Simulation summary

Calculations on La4K2O4Te3 [#139] with r²SCAN yield a V/N of 25.0 Å^3/atom. With r²SCAN, we obtain for GaV4C3 [#194] a net magnetic moment μ of 0.00 μ_B/atom. With r2SCAN, against HSE06's band edges, we obtain for a F interstitial (F_{i}) in BeGeN2 [#33] a defect donor level below the conduction band edge of 3.54 eV, an acceptor ionization energy ΔEA from the valence band edge of 1.89 eV and an energy separation between the deepest defect level and the nearest band edge of 1.89 eV. With r²SCAN, we obtain for LiCuAl2S4 [P21] a volumetric mass density of 2.76 g/cm^3, a ΔE vs. competing phases of 8 meV per atom and an E_coh per atom of 4.27 eV per atom. With r2SCAN+rVV10, we obtain for ordered K0.25Na0.75GaTe2(111) [#4] (against: water) (remark: from the mean of two faces 1.1 eV apart; about 0.5 eV more on a face of like energy) an ionisation potential from a semi-local functional of 5.28 eV and an electron affinity Eea calculated with a semilocal XC functional of 3.22 eV. With r²SCAN, we obtain for Zn14CdMnGe16As24P8 [#1] a net magnetic moment μ of 0.00 μ_B/atom. With HSE06, on the structure from r2SCAN+rVV10, of the electrons alone, at long wavelengths, we obtain for BaSr4O5 [R-3m] a n_HSE06 of 1.875 and a HSE06 birefringence of 0.008. With r²SCAN, we obtain for a H interstitial (H_{i}) in Pd3Ni2Fe [#65] a ΔM_tot of the cell on adding one H atom of -0.36 μ_B and a decrease in total magnetic moment on adding one H atom of 0.36 μ_B. With r²SCAN, we obtain for TaSr3O6 [#14] (remark: the magnetic order is undecided) a net magnetic moment μ of 0.10 μ_B/atom. Calculations on CaHg2Cd2O5HCl [#12] with r2SCAN+rVV10 yield a volumetric mass density of 6.89 g/cm^3, a ΔE vs. competing phases of 62 meV per atom and an E_coh per atom of 3.35 eV per atom. Calculations on NbHfSi [#139] with r²SCAN yield a volumetric mass density of 9.36 g/cm^3, a ΔE vs. competing phases of 30 meV per atom, an E_coh per atom of 6.56 eV per atom and a density of states at the Fermi level of 0.45 per eV per atom. With r²SCAN, we obtain for KBa6GdZr2Ti6O24 [Cm] an incompressibility of 128 GPa.